Computed values

When AuF6Rh (space group R-3, #148) is calculated with r2SCAN, the elongation of the equilibrium shape is 1.17, the flatness of the equilibrium shape is 1, the share of the equilibrium shape on its main form of face is 100 %, the mean surface energy of the equilibrium shape is 0.18 J/m², the formation energy of a 5 nm particle is -1.409 eV per atom and the sphericity of the equilibrium shape is 0.80.

We ran r2SCAN on CsCl-type AsNp (space group Pm-3m, #221) and found that its elongation of the equilibrium shape is 1, its flatness of the equilibrium shape is 1, its sphericity of the equilibrium shape is 0.95 and its share of the equilibrium shape on {100} is 0.0 %.

When ScUO4 (space group P4/mmm) is calculated with r2SCAN, the elongation of the equilibrium shape is 1.07, the flatness of the equilibrium shape is 1, the share of the equilibrium shape on its main form of face is 79 %, the mean surface energy of the equilibrium shape is 0.78 J/m², the formation energy of a 5 nm particle is -3.566 eV per atom and the sphericity of the equilibrium shape is 0.87.

When N2NpSr (space group R-3m, #166) is calculated with r2SCAN, the elongation of the equilibrium shape is 1.02, the flatness of the equilibrium shape is 1, the mean surface energy of the equilibrium shape is 0.73 J/m² and the formation energy of a 5 nm particle is -1.274 eV per atom.

We ran r2SCAN on BaCoNd2S5 (space group I4/mcm, #140) and found that its elongation of the equilibrium shape is 1, its flatness of the equilibrium shape is 1.1, its share of the equilibrium shape on its main form of face is 31 %, its mean surface energy of the equilibrium shape is 0.71 J/m², its formation energy of a 5 nm particle is -1.870 eV per atom and its sphericity of the equilibrium shape is 0.96.

When hexagonal Cl3Gd is calculated with r2SCAN, the elongation of the equilibrium shape is 3.05, the flatness of the equilibrium shape is 1, the mean surface energy of the equilibrium shape is 0.16 J/m², the formation energy of a 5 nm particle is -2.566 eV per atom, the sphericity of the equilibrium shape is 0.80 and the share of the equilibrium shape on {0001} is 0.0 %.

When CuHf2Si4 (space group Cmcm, #63) is calculated with r2SCAN, the elongation of the equilibrium shape is 1.04, the flatness of the equilibrium shape is 1.03, the share of the equilibrium shape on its main form of face is 25 %, the mean surface energy of the equilibrium shape is 1.78 J/m², the formation energy of a 5 nm particle is -0.303 eV per atom and the sphericity of the equilibrium shape is 0.95.

When BaF6Ir (space group R-3, #148) is calculated with r2SCAN, the elongation of the equilibrium shape is 1.77, the flatness of the equilibrium shape is 1, the share of the equilibrium shape on its main form of face is 73 %, the mean surface energy of the equilibrium shape is 0.32 J/m², the formation energy of a 5 nm particle is -2.686 eV per atom and the sphericity of the equilibrium shape is 0.87.